Simulation summary

[HSE06@PBE] HgZnF4 [Cmmm]: computed VBM–CBM gap = 3.46 eV
[HSE06] aluminum chloride AlCl3 [No. 12], (001) plane strained biaxially by +1.5%, remaining dimensions unchanged: computed VBM–CBM gap = 6.59 eV
[LDA] intermetallic BaMg2Bi2 [No. 164]: computed VBM–CBM gap = 0.62 eV
[PBEsol] intermetallic CuAl3 [No. 166]: computed VBM–CBM gap = 0.00 eV
[RPBE] intermetallic TiZn [No. 221], in the unit cell of MnZn: computed VBM–CBM gap = 0.00 eV
[LDA] Ge4SiC3 [No. 156]: computed VBM–CBM gap = 0.00 eV
[r2SCAN] cesium lead fluoride Cs2PbF6 [No. 225], under 1 GPa: computed VBM–CBM gap = 4.48 eV
[GW (G0W0@PBE)] antifluorite Be2C: computed VBM–CBM gap = 1.93 eV
[PBEsol] lithium iron hydride LiFeH4 [No. 65]: computed VBM–CBM gap = 0.00 eV
[PBEsol] zirconium tantalum titanium silicide ZrTaTi2Si4 [No. 25], under 9 GPa: computed VBM–CBM gap = 0.00 eV
[PBE] intermetallic PtAgIn4 [No. 123]: computed VBM–CBM gap = 0.00 eV
[HSE06@PBE] gallium telluride Ga7Te10 [No. 155], uniaxial strain ∥ [1-100]: -2.4%: computed VBM–CBM gap = 1.58 eV